We ran r²SCAN on ZnIn2SeS3 (P21/m) and found that its density is 4.54 g/cm³ and its cohesive energy is 3.33 eV/atom.